DFT results

BaLaMg<sub>10</sub> (Pmmm, #47)
functional: r²SCAN
bulk resistivity times mean free path along the axis where the product is largest: 28.5 ×10⁻¹⁶ Ω m²

YRu4Sn6 (I-42m)
functional: r²SCAN
bulk resistivity times mean free path along the axis where the product is largest: 43.0 ×10⁻¹⁶ Ω m²

BCuPd3Sr (P6/mmm)
functional: r²SCAN
bulk resistivity times mean free path along the axis where the product is largest: 45.8 ×10⁻¹⁶ Ω m²

Au<sub>2</sub>SnP<sub>2</sub> (Cmcm, #63)
functional: r²SCAN
bulk resistivity times mean free path along the axis where the product is largest: 17.8 ×10⁻¹⁶ Ω m²

Sr<sub>2</sub>Au<sub>4</sub>Sn<sub>3</sub>Sb (P-4m2, #115)
functional: r²SCAN
bulk resistivity times mean free path along the axis where the product is largest: 34.2 ×10⁻¹⁶ Ω m²

LaPt<sub>3</sub>Sn (P4mm, #99)
functional: r²SCAN
bulk resistivity times mean free path along the axis where the product is largest: 19.8 ×10⁻¹⁶ Ω m²

Nb2V3Mo3 (Immm)
functional: r²SCAN
bulk resistivity times mean free path along the axis where the product is largest: 9.99 ×10⁻¹⁶ Ω m²

LaScZn<sub>2</sub>In<sub>2</sub> (P3m1, #156)
functional: r²SCAN
bulk resistivity times mean free path along the axis where the product is largest: 128 ×10⁻¹⁶ Ω m²

V<sub>5</sub>CrFe<sub>2</sub> (I4/mmm, #139)
functional: r²SCAN
bulk resistivity times mean free path along the axis where the product is largest: 12.6 ×10⁻¹⁶ Ω m²
degree of transport spin polarisation: -24 %

Ba2Sr3Mg4 (P-3m1)
functional: r²SCAN
bulk resistivity times mean free path along the axis where the product is largest: 30.8 ×10⁻¹⁶ Ω m²
degree of transport spin polarisation: -10 %

BiMnSe3 (P21/m)
functional: r2SCAN+rVV10
bulk resistivity times mean free path along the axis where the product is largest: 61.2 ×10⁻¹⁶ Ω m²
degree of transport spin polarisation: 100 %

TbPd2Ge (Pnma)
functional: r²SCAN
bulk resistivity times mean free path along the axis where the product is largest: 50.5 ×10⁻¹⁶ Ω m²